Calculated properties

vdW-DF2 predicts that Ca2LaN2 (C2/m) has a volume of 23.0 Å³/atom. rev-vdW-DF2 gives Ta2CdBr6 (#12) a volume of 25.7 Å³/atom. hybrid DFT (HSE06) gives the (100) surface of ScSeS (P21) (11.0 Å film) (remark: doubtful: it includes the strain energy of another functional's geometry) a surface energy of 0.55 J/m2. hybrid DFT (HSE06) predicts that a two-dimensional structure of CoPt3Se8 (#166) (thickness of 2 layers) has a work function of 5.90 eV. hybrid DFT (HSE06) gives an Au-on-Co substitution (Au(Co)) in FeCoHfSi2 (#119) (substituted fraction x = 1/5) a density of states within about 0.4 eV of the Fermi level of 0.271 states/eV per atom. hybrid DFT (HSE06) gives a vanadium-on-Ga substitution (site 2 of 2) in CaGa4O7 (#15) (substituted fraction x = 1/8) a lattice constant a of 13.17 Å, a lattice constant b of 9.168 Å, a lattice constant c of 5.643 Å, a mean distance from the doped site to its 4 nearest neighbours of 1.888 Å and a change in volume per atom of 0.911 %. DFT (r2SCAN) gives a neutral vacancy on the P sublattice (v(P)) in VPO4F (#2) (28-atom host supercell) a net spin moment of the cell of 1 μB and a largest spin moment on one atom of 0.414 μB. DFT (r2SCAN) predicts that a neutral vacancy on the Te sublattice (V(Te)) (site 3 of 4) in W2TiMoTe8 (#1) (24-atom host supercell) has a density of states within about 0.4 eV of the Fermi level of 0.479 states/eV per atom. MACE-MPA-0 (machine-learned potential) predicts that PtNiSb4 (#10) has a volume of 23.0 Å³/atom. DFT-PBEsol predicts that a Co-on-Fe substitution (Co(Fe)) (site 2 of 2) in UFe8Al4 (#139) (x_Co = 12.5%) (remark: doubtful: differences from other cells or methods may come from unequal k-meshes, smearings or other settings) has a change in volume per atom of -0.090 %. DFT-PBEsol predicts that a (110) film of YPd2Sn (about 7 Å thick, with Rh for the outermost Pd) has a mean distance to the nearest neighbour of 2.758 Å, a height between the outermost atoms of 4.969 Å and a distance from a replaced site to the nearest atom of the rest of the film of 2.639 Å. HSEsol predicts that TiNbSi4 (#12) has a density of states within about 0.4 eV of the Fermi level of 0.326 states/eV per atom. PBEsol+D3 gives a Ga-on-Al substitution (Ga(Al)) in In2AlN3 (#186) (substituted fraction x = 1/8) (remark: doubtful: it includes the strain energy of another functional's geometry) a substitution energy of 1.54 eV. PET-OMat-S (machine-learned potential) gives a neutral W vacancy (next to 4 Nb and 4 W) in NbW3 (Fm-3m) (32-atom cell, W-rich) a formation energy of 3.49 eV. DFT (r2SCAN) gives a neutral Zn vacancy in Ni3ZnSi2 (P6/mmm) (36-atom cell) a density of states within about 0.4 eV of the Fermi level of 0.433 states/eV per atom. DFT (r2SCAN) predicts that I substituting for Se in BeZnSe2 (P-4m2) (1 in 16) has a substitution energy of 3.03 eV. DFT-PBEsol gives Cs2NbSeCl5 (#107) (remark: without LO-TO splitting) a highest zone-center phonon frequency of 336 cm-1. DFT (LDA) gives a neutral vacancy on the Al sublattice (V(Al)) (site 1 of 2) in GaAl2BAs4 (#160) (32-atom host supercell) (remark: doubtful) a net spin moment of the cell of 1.018 μB. hybrid DFT (HSE06) gives a Mg-on-In substitution (Mg(In)) (site 6 of 8) in ordered InAs0.5Sb0.5 (#8) (substituted fraction x = 1/24) (remark: doubtful: the cell isn't fully relaxed) a calculated gap between filled and empty levels of 0.000 eV. DFT (r2SCAN) gives neutral antisite Hf on the Nb sublattice (Hf(Nb)) in Hf2NbAg (#123) (32-atom host supercell) a mean outward shift of the defect site's first shell of neighbours of 0.070 Å and a largest shift of a host atom of 0.073 Å. optB88-vdW predicts that Pd2B (#58) has a density of states within about 0.4 eV of the Fermi level of 0.271 states/eV per atom. DFT-PBEsol predicts that a neutral Sr vacancy in Sr2MnWO6 (P21/c) (40-atom cell, from the pure elements) (remark: not the ground state) has a formation energy of 4.37 eV. hybrid DFT (HSE06) predicts that Sc2Hf3N4(10-10) surface (#164) (slab thickness = 11.0 Å) has a density of states within about 0.2 eV of the Fermi level of 0.278 states/eV per atom. DFT (r2SCAN) predicts that Sr3PdAl3Ge2 (P-62m) has an elastic constant C33 of 124.3 GPa, an elastic constant C44 of 55.98 GPa, a Poisson's ratio (Hill average) of 0.243, a longitudinal speed of sound in a polycrystal of 4.704 km/s, a transverse speed of sound in a polycrystal of 2.741 km/s and an elastic Debye temperature of 318.0 K. r2SCAN+rVV10 gives VGaO2(11-20) surface (#166) (slab thickness = 5.5 Å) a work function of 4.23 eV. optB88-vdW gives Ti2Ge(001) surface (#129) (slab thickness = 14.2 Å) a work function of 3.92 eV. DFT-PBEsol gives a (001)-oriented slab of Rh3Ni4 (thickness ≈ 12 Å, indexed as {100} in the underlying cubic cell, Co substituted for the outermost Rh) (remark: doubtful) a net magnetic moment of 1.03 μB/atom. PBEsol+D3(BJ) predicts that Al5GaS6 (#8) has a hole mass (harmonic mean over directions) of 1.123 m_e. DFT-PBEsol gives neutral antisite Cu on the Ni sublattice (Cu(Ni)) in CoNiCu2 (#160) (36-atom host supercell) a density of states within about 0.4 eV of the Fermi level of 0.865 states/eV per atom, a spin polarisation near the Fermi level of -56.29 %, a net spin moment of the cell of 18.66 μB and a largest spin moment on one atom of 1.643 μB. DFT-PBEsol predicts that a neutral vacancy on the Co sublattice (V(Co)) in SrCo2GeN (#63) (30-atom supercell, elemental reference states) has a formation energy of 2.01 eV. DFT-PBEsol gives PuCu2Si2(100) surface (#139) (slab thickness = 5.9 Å) (remark: not the ground state) a mean distance to the nearest neighbour of 2.462 Å, a distance between the film's outermost nuclei of 4.089 Å and a shortest distance between two atoms of 2.314 Å. MACE-MPA-0 (machine-learned potential) predicts that Rh3Pd (#139) has a volume of 14.4 Å³/atom.